* (101) surface of α-cristobalite SiO2 with a single-silanol density of 4.9 nm⁻², C atom (in C6H17HfN2Se; bonded to 3 H and N; one of 2 alike) of the adsorbed product of the step O-Hf(NEtMe)3* + H2Se → O-Hf(NEtMe)2(SeH)* + HNEtMe (earlier: Hf(NEtMe)4 binds at O-H and loses NEtMe as HNEtMe), at a coverage of 0.61/nm²: HSE06 ΔSCF on r²SCAN+rVV10 geometries (remark: not checked against measurements; the product may have lower forms) core-level C 1s binding-energy shift (relative to C bonded to 3 H and N in gaseous Hf(NEtMe)4) -0.15 eV